Calculated properties

At the HSE06 level, CsAg2YCl6 in R3 shows a computed least direct gap of 3.95 eV and a computed band gap with spin-orbit coupling of 3.83 eV.

At the r²SCAN level, Ba6Cu11F34 in P-1, #2 shows a computed least direct gap of 1.33 eV.

At the HSE06 level, CdP6N12H4 in Cmce, #64 shows a computed least direct gap of 5.64 eV and a computed band gap with spin-orbit coupling of 5.64 eV.

According to r²SCAN, Ca2HfH8 in Imm2 has a computed least direct gap of 2.95 eV and a computed band gap with spin-orbit coupling of 2.77 eV.

At the HSE06 level, PbAlCl5 in C2/c, #15 shows a computed least direct gap of 4.07 eV, a computed band gap with spin-orbit coupling of 3.25 eV and a computed least direct gap with spin-orbit coupling of 3.25 eV.

According to HSE06, Y3TaO7 in Cmcm, #63 has a computed least direct gap of 5.27 eV, a computed band gap with spin-orbit coupling of 5.07 eV and a computed least direct gap with spin-orbit coupling of 5.20 eV.

According to HSE06, MoOF3 in Cm, #8 has a computed least direct gap of 1.70 eV.

According to HSE06, Mn3Sn2V(PO4)6 in R3, #146 has a computed least direct gap of 2.28 eV and a computed band gap with spin-orbit coupling of 2.27 eV.

At the HSE06 level, Sr3CdPdO6 in R-3c, #167 shows a computed least direct gap of 3.61 eV and a computed band gap with spin-orbit coupling of 3.52 eV.

At the HSE06 level, CuSO4 in P21/m, #11 shows a computed least direct gap of 3.96 eV.

According to HSE06, C3H2AgN3O3 in P21/c has a computed least direct gap of 3.88 eV and a computed band gap with spin-orbit coupling of 3.49 eV.

According to r²SCAN+rVV10, K3Pm2YSe6 in C2/m, #12 (remark: 4f levels left out) has a computed least direct gap of 2.63 eV.